When Mo_1 on Ir(110) is calculated with PBEsol, the nearest-neighbor Ir distance at the lowest-energy site is 2.49 Å, the zad − z_top(clean) at the lowest-energy site is 1.24 Å, the QTAIM (Bader) charge at the minimum-energy site is 0.79 e and the absolute Hirshfeld spin moment of the adatom at its most stable site is 0.00 Bohr magnetons.